Simulation summary

amorphous InGaZnO<sub>4</sub> quenched at 270 K/ps, In atom (neighbours O at 2.07, 2.08, 2.09, 2.16 and 2.57 Å; nearest metal Zn at 3.03 Å; 3.21 Å from the defect) at interstitial H (charge +1; as a hydroxyl; nearest metals Ga at 2.3 Å, Ga at 2.5 Å, In at 3.2 Å, Ga at 3.4 Å and In at 3.5 Å)
functional: r2SCAN
remark: such values missed their lab check, which had only other elements; a learned potential made the glass; includes a lasting rearrangement of the glass
C_Q(¹¹⁵In): 318 MHz
EFG tensor asymmetry: 0.61